DFT (PBEsol) predicts that BaCdIn3 (I-4m2) has a lowest Γ-point phonon frequency excluding acoustic modes (imaginary reported as negative) of 31.46 cm⁻¹.
DFT-LDA predicts that TaRhGe (F-43m) has a lowest Γ-point phonon frequency excluding acoustic modes (imaginary reported as negative) of 185.9 cm⁻¹.
r2SCAN meta-GGA predicts that SrHe2TiF6 (Fm-3m, cubic) (with the lattice vectors of CaHe2TiF6) has a lowest Γ-point phonon frequency excluding acoustic modes (imaginary reported as negative) of -99.98 cm⁻¹, a mean high-frequency relative permittivity of 2.100, a n∞ (orientational average) of 1.449 and a refractive index difference ne − no of 0.000.
DFT-LDA gives TiSn2Se6 (C2/m) a lowest Γ-point phonon frequency excluding acoustic modes (imaginary reported as negative) of -53.39 cm⁻¹.
DFT-LDA predicts that AgSnGe (F-43m, cubic) (with the lattice vectors of SnPtGe) has a lowest Γ-point phonon frequency excluding acoustic modes (imaginary reported as negative) of 131.9 cm⁻¹.
DFT (PBEsol) gives Rh3Ti (Pm-3m, cubic) (uniaxially strained by +3% along [001]) a lowest Γ-point phonon frequency excluding acoustic modes (imaginary reported as negative) of 159.2 cm⁻¹.
MACE-MPA-0 (machine-learned potential) gives CaGe (Cmcm, orthorhombic) (biaxially strained by -1.5% in the (001) plane) a lowest Γ-point phonon frequency excluding acoustic modes (imaginary reported as negative) of 84.80 cm⁻¹.
r2SCAN meta-GGA gives Ga4NAs3 (Pmm2, orthorhombic) a lowest Γ-point phonon frequency excluding acoustic modes (imaginary reported as negative) of 73.78 cm⁻¹.
PET-MAD-S 1.6 (machine-learned potential) predicts that ordered HgS0.25Se0.25Te0.5 (P3m1, trigonal) has a lowest Γ-point phonon frequency excluding acoustic modes (imaginary reported as negative) of 14.68 cm⁻¹.
DFT (PBEsol) gives SnAl2O5 (Cmcm, orthorhombic) a lowest Γ-point phonon frequency excluding acoustic modes (imaginary reported as negative) of 121.6 cm⁻¹, a mean high-frequency relative permittivity of 3.541 and a n∞ (orientational average) of 1.882.
r2SCAN meta-GGA gives MgCd3S4 (P3m1) (+3% uniaxial strain along [0001]) a lowest Γ-point phonon frequency excluding acoustic modes (imaginary reported as negative) of 36.01 cm⁻¹, a mean high-frequency relative permittivity of 4.948 and a n∞ (orientational average) of 2.224.
DFT (PBEsol) predicts that anatase-type ZrO2 (I41/amd) has a lowest Γ-point phonon frequency excluding acoustic modes (imaginary reported as negative) of 125.8 cm⁻¹ and a κL,c(300 K) of 7.854 W/m·K. Experiment gives ZrO2 (phase not stated) a thermal conductivity of 2 W/(m K) (typical value).
DFT (PBEsol) predicts that ordered Ge0.375Si0.625 (R3m, rhombohedral) has a lowest Γ-point phonon frequency excluding acoustic modes (imaginary reported as negative) of 65.81 cm⁻¹.
DFT (PBEsol) predicts that VReSb4 (Cm) has a lowest Γ-point phonon frequency excluding acoustic modes (imaginary reported as negative) of 91.37 cm⁻¹.
SevenNet-0 (machine-learned potential) predicts that Sn3FeRe2 (Cmmm, orthorhombic) has a lowest Γ-point phonon frequency excluding acoustic modes (imaginary reported as negative) of -49.45 cm⁻¹.
DFT-LDA gives Rb2ZnBr4 (I4/mmm) a lowest Γ-point phonon frequency excluding acoustic modes (imaginary reported as negative) of 44.71 cm⁻¹.
rev-vdW-DF2 gives CdI2-type hafnium(IV) selenide (+3.6% [1-100]/[11-20] shear strain) a lowest Γ-point phonon frequency excluding acoustic modes (imaginary reported as negative) of 89.93 cm⁻¹, a mean κ_lat (T = 300 K) of 7.353 W/m·K, a κph(300 K) perpendicular to the c axis of 9.929 W/m·K, a κL,c(300 K) of 2.202 W/m·K and a mean κ_lat of the monoisotopic crystal at T = 300 K of 7.429 W/m·K.
PET-MAD-S 1.6 (machine-learned potential) predicts that AlIn2NAs2 (P3m1, trigonal) has a lowest Γ-point phonon frequency excluding acoustic modes (imaginary reported as negative) of 51.12 cm⁻¹.
rev-vdW-DF2 predicts that Bi2S2Se (R-3m, rhombohedral) (uniaxially strained by +0.8% along [1-100]) has a lowest Γ-point phonon frequency excluding acoustic modes (imaginary reported as negative) of 45.17 cm⁻¹.
DFT (PBEsol) gives Ag2MgSiSe4 (I-42m, tetragonal) a lowest Γ-point phonon frequency excluding acoustic modes (imaginary reported as negative) of 33.81 cm⁻¹.
DFT (PBEsol) gives ZnTaZr (Imma, orthorhombic) a lowest Γ-point phonon frequency excluding acoustic modes (imaginary reported as negative) of 22.91 cm⁻¹.
DFT (PBEsol) gives AuRuNb6 (Pm-3, cubic) a lowest Γ-point phonon frequency excluding acoustic modes (imaginary reported as negative) of 99.30 cm⁻¹, an electron-phonon coupling parameter of 0.423 and an electron mean free path (EMFP) at 300 K of 3.724 nm.
HSE06 hybrid DFT gives CrHf4 (I4/m, tetragonal) a lowest Γ-point phonon frequency excluding acoustic modes (imaginary reported as negative) of 53.13 cm⁻¹.
r2SCAN meta-GGA predicts that InWO4 (Cmmm, orthorhombic) (+3% biaxial strain in (001), no Poisson relaxation) has a lowest Γ-point phonon frequency excluding acoustic modes (imaginary reported as negative) of 98.85 cm⁻¹.